Formula, Space group, Case, Method, Surface energy [J/m2]
tetragonal PdCoSi(100) surface, P4/nmm, 10.5 Å thick layer, r²SCAN, 1.92